Computed values

Q: What does BEEF-vdW give for the (100) surface of LaTaGe [P4/nmm] (4.0 Å film)?
A: The DOS near EF (about ±0.2 eV) is 1.085 states/eV per atom.